Simulation summary

Within optB88-vdW//r²SCAN+rVV10, the reaction O-H* + Ru(EtCp)2 → O-Ru(EtCp)* + EtCpH (Ru(EtCp)2 = bis(ethylcyclopentadienyl)ruthenium) at a full inhibitor layer of butyl(dimethylamino)dimethylsilane (bound by SiMe2(nBu)(NMe2) + H* → SiC6H15* + C2H7N; 2.1 per nm²), less one molecule per cell, on amorphous SiO2 with 4.1 OH per nm² (1.45 nm² cell) (remark: not checked against measurements; an unconfirmed saddle; one patch of a glass that a learned potential made; the slab has a lower form) is found to have a ΔE‡ relative to the separated reactants of 0.50 eV and an activation energy from the adsorbed state of 1.90 eV.